Simulation summary

| Crystal | Space group | experimental value | Theory | Result |
|---|---|---|---|---|
| RbNH2SO3 | #61 | RbNH2SO3 (phase not stated): size of the birefringence = 0.015 (at 589 nm) | r²SCAN shifted to the HSE06 gap | refractive index n (λ → ∞) 1.56; high-frequency dielectric constant 2.42; index of refraction n for 589 nm light 1.57; long-wavelength birefringence 0.013; birefringence at 589 nm 0.014; Abbe no. 80 |
| Pr9Ga4 | I4/m | - | r2SCAN meta-GGA | unscreened Drude plasma frequency ħω_p 1.94 eV; minimum unscreened plasma energy over polarizations 1.71 eV; lowest bulk plasmon energy 12.40 eV; LSPR quality factor −ε′/ε″ (λ = 633 nm) 0.08; solar-weighted absorptance of an optically thick sample 42 %; visible light transmittance of a 10 nm film 21 % |
| Hf4GeAs3 | #164 | - | r2SCAN meta-GGA | arsenic 4s occupation number per atom 1.5; occupied As 4s band center relative to the Fermi level -11.89 eV; arsenic 4p occupation number per atom 3.8; occupied As 4p band center relative to the Fermi level -3.92 eV |
| RhTiF6 | #2 | - | r²SCAN+U | rhodium 4d occupation number per atom 7.4; rhodium 4d band centre (filled states only, valence band top at zero) -1.11 eV; titanium 3d occupation number per atom 1.7; titanium 3d band centre (filled states only, valence band top at zero) -6.09 eV; fluorine 2p occupation number per atom 5.5; fluorine 2p band centre (filled states only, valence band top at zero) -5.25 eV |
| SrAg2NpCl8 | #2 | - | r²SCAN+rVV10 | hole effective mass at 3° from the c axis 2.4 mₑ; effective hole mass along a direction tilted 18° from the normal to the b–c plane 5.3 mₑ; hole mass along an axis tilted 27° from [110] 13 mₑ |
| Mg3MoN3 | Cmcm | - | r2SCAN meta-GGA | avg. Bader vol. (Mg) 5.0 Å³; avg. Bader vol. (Mo) 20.5 Å³; avg. Bader vol. (N) 16.0 Å³ |
| BaCu2GaGe | #129 | - | r2SCAN meta-GGA | mean atomic volume 20.1 Å3/atom |
| Zr2Cu2Si3 | #63 | - | r2SCAN meta-GGA | avg. Bader vol. (Zr) 14.2 Å³; avg. Bader vol. (Cu) 13.2 Å³; avg. Bader vol. (Si) 17.2 Å³ |
| Li3NdBi2 | #164 | - | r2SCAN meta-GGA | Re εr at 633 nm wavelength 8.3; Im(ε) at 633 nm 15 |
| K3Sc3PaS8 | #166 | - | r²SCAN+rVV10 | NV (300 K) 5.2e+20 cm⁻³; spacing between the uppermost valence band and the next one of like spin 2.22 eV; energy spacing ΔE between the α- and β-spin valence-band tops 2.15 eV |
| C18H16ClN3O2 | #2 | - | r²SCAN+rVV10 | carbon 2p occupation number per atom 2.8; carbon 2p band centre (filled states only, valence band top at zero) -5.14 eV; hydrogen 1s occupation number per atom 0.7; hydrogen 1s band centre (filled states only, valence band top at zero) -5.77 eV; oxygen 2p occupation number per atom 4.5; oxygen 2p band centre (filled states only, valence band top at zero) -4.22 eV |
| RuICl2 | #63 | - | r²SCAN+rVV10 | closest Ru–Cl contact distance 2.36 angstrom; closest Ru–I contact distance 2.67 angstrom |
| Sc4PdAu2Zn | #166 | - | r2SCAN meta-GGA | perceptual lightness L* 68; CIELAB red-green coordinate a* 9; b* coordinate in CIELAB colour space 9; CIE 1976 a,b chroma 13 |
| La2GeMoO8 | #82 | - | r²SCAN shifted to the HSE06 gap | n(E ⊥ c) at 589 nm 2.13; c-axis refractive index at 589 nm 2.06 |
| BaVSe3 | #36 | - | r²SCAN+rVV10 | absolute value of the nuclear quadrupole coupling constant of vanadium 6.86 MHz; highest zero-field quadrupole resonance frequency of the V nuclei 1.43 MHz |
| NiScS2 | #156 | - | r2SCAN meta-GGA | perceptual lightness L* 66; CIELAB red-green coordinate a* 2; b* coordinate in CIELAB colour space 8; CIE 1976 a,b chroma 8 |
| TiIn2 | #123 | - | r2SCAN meta-GGA | titanium 3d occupation number per atom 2.9; occupied Ti 3d band center relative to the Fermi level -1.45 eV; indium 5s occupation number per atom 1.1; occupied In 5s band center relative to the Fermi level -5.75 eV; indium 5p occupation number per atom 2.2; occupied In 5p band center relative to the Fermi level -2.91 eV |
| C9H10N4O2S | #2 | - | r²SCAN+rVV10 | electron DOS effective mass 11 mₑ; effective conduction band density of states (300 K) 8.8e+20 cm⁻³; energy separation to the next conduction band 0.10 eV; effective mass of holes 3.5 mₑ; DOS effective mass m*_DOS (holes) 4.8 mₑ; NV (300 K) 2.6e+20 cm⁻³ |
| LaYAs2 | #123 | - | r²SCAN+rVV10 | imaginary dielectric function ε2 (interband only) at 3 eV 9.4; imaginary dielectric function ε2 (interband only) at 5 eV 10 |
| Cu2ZnO4 | Fd-3m | - | r2SCAN meta-GGA | average QTAIM charge of Cu 1.46 e; average QTAIM charge of Zn 1.36 e; average QTAIM charge of O -1.07 e |
| Ba2Nb5O9 | P4/mmm | - | r2SCAN meta-GGA | Re εr at 633 nm wavelength 3.5; Im(ε) at 633 nm 8.2 |
| Ru7B3 | P63mc | - | r2SCAN meta-GGA | imaginary dielectric function ε2 (interband only) at 0.5 eV 175; imaginary dielectric function ε2 (interband only) at 0.75 eV 99; imaginary dielectric function ε2 (interband only) at 1 eV 82; imaginary dielectric function ε2 (interband only) at 1.25 eV 64; imaginary dielectric function ε2 (interband only) at 1.5 eV 57; imaginary dielectric function ε2 (interband only) at 2 eV 28 |
| Ti4Nb2In | #12 | - | r2SCAN meta-GGA | magnetic moment 0.67 μB/atom |
| YNi2Al | #194 | - | r2SCAN meta-GGA | unscreened Drude plasma frequency ħω_p 5.14 eV; minimum unscreened plasma energy over polarizations 4.22 eV; lowest bulk plasmon energy 14.10 eV; LSPR quality factor −ε′/ε″ (λ = 633 nm) 0.14; solar-weighted absorptance of an optically thick sample 37 %; visible light transmittance of a 10 nm film 30 % |
| Ca3Au4Zn7 | #12 | - | r2SCAN meta-GGA | avg. Bader vol. (Ca) 13.6 Å³; avg. Bader vol. (Au) 27.4 Å³; avg. Bader vol. (Zn) 16.3 Å³ |
| Ba3PbV4O14 | #2 | - | r2SCAN meta-GGA | vanadium 3d occupation number per atom 3.0; vanadium 3d band centre (filled states only, valence band top at zero) -2.99 eV; oxygen 2p occupation number per atom 4.9; oxygen 2p band centre (filled states only, valence band top at zero) -2.00 eV |
| NaBH4 | #62 | - | r2SCAN meta-GGA | electron DOS effective mass 1.5 mₑ; effective conduction band density of states (300 K) 4.6e+19 cm⁻³; energy separation to the next conduction band 0.00 eV; effective mass of holes 3.4 mₑ; DOS effective mass m*_DOS (holes) 4.1 mₑ; NV (300 K) 2.1e+20 cm⁻³ |
| SrYAuSe3 | #63 | - | r²SCAN+rVV10 | computed bandgap 1.55 eV |
| Fe3Rh | #123 | Fe0.75Rh0.25 (alloy): saturation moment per atom = 2.39 μB (0 K) | r2SCAN meta-GGA | μ0M 2.23 T; spin polarisation at the Fermi level -39 % |
| TiV15O24 | #1 | - | r²SCAN+U | stiffness coefficient c11 357 GPa; stiffness coefficient c12 157 GPa; stiffness coefficient c13 160 GPa; stiffness coefficient c22 328 GPa; stiffness coefficient c23 161 GPa; stiffness coefficient c33 327 GPa |
| WCo2Ni | #123 | - | r2SCAN meta-GGA | Vzz(W) 4.63 ×10²¹ V/m²; η of the EFG at W 0.00; Vzz(Co) -0.87 ×10²¹ V/m²; η of the EFG at Co 0.13; absolute value of the nuclear quadrupole coupling constant of cobalt 8.80 MHz; highest zero-field quadrupole resonance frequency of the Co nuclei 1.88 MHz |
| Mg2NiTa2O8 | #15 | - | r²SCAN+U | electron effective mass along c 2.5 mₑ; electron effective mass along the b axis 4.6 mₑ; electron effective mass me* along the a direction 29 mₑ |